Q: What does r2SCAN give for V32N3 [P2/m]?
A: The worst-axis ρ_0λ is 22.3 ×10⁻¹⁶ Ω m².

Task: estimate the r2SCAN result for Sr2PtSn2 [C2/m].
Answer: worst-axis ρ_0λ 51.2 ×10⁻¹⁶ Ω m²

Task: estimate the r2SCAN result for ScZr2Zn5 [I4/mmm].
Answer: worst-axis ρ_0λ 28.2 ×10⁻¹⁶ Ω m²

Q: What does r2SCAN give for HfNiSb [P-6m2]?
A: The worst-axis ρ_0λ is 14.8 ×10⁻¹⁶ Ω m².

Q: What does r2SCAN give for V2CrRu [P4/mmm]?
A: The worst-axis ρ_0λ is 10.9 ×10⁻¹⁶ Ω m² and the transport spin polarisation is 22 %.

Task: estimate the r2SCAN result for Pt7InSb2 [I4/mmm].
Answer: worst-axis ρ_0λ 17.9 ×10⁻¹⁶ Ω m²

Q: What does r2SCAN give for La5Ge2C2 [Pbam]?
A: The worst-axis ρ_0λ is 170 ×10⁻¹⁶ Ω m².

Q: What does r2SCAN give for Y2Fe3B6 [Cmmm]?
A: The worst-axis ρ_0λ is 30.2 ×10⁻¹⁶ Ω m².

Task: estimate the r2SCAN result for Pd2Cu2Au7 [Immm].
Answer: worst-axis ρ_0λ 15.2 ×10⁻¹⁶ Ω m²

Q: What does r2SCAN give for Ca3PtGa3 [C2/m]?
A: The worst-axis ρ_0λ is 41.9 ×10⁻¹⁶ Ω m².

Q: What does r2SCAN give for BaIrZnIn2 [P4/mmm]?
A: The worst-axis ρ_0λ is 25.4 ×10⁻¹⁶ Ω m² and the transport spin polarisation is 10 %.

Q: What does r2SCAN give for NiPdSb [P4/nmm]?
A: The worst-axis ρ_0λ is 14.2 ×10⁻¹⁶ Ω m².

Task: estimate the r2SCAN result for tetragonal W5Si3.
Answer: worst-axis ρ_0λ 17.7 ×10⁻¹⁶ Ω m²

Q: What does r2SCAN give for VNi4Pt4 [P1]?
A: The worst-axis ρ_0λ is 15.6 ×10⁻¹⁶ Ω m² and the transport spin polarisation is 18 %.

Q: What does r2SCAN give for CaCu3Ga2 [Cmcm]?
A: The worst-axis ρ_0λ is 18.8 ×10⁻¹⁶ Ω m².

Task: estimate the r2SCAN result for BaAu2Zn9 [I41/amd].
Answer: worst-axis ρ_0λ 32.8 ×10⁻¹⁶ Ω m²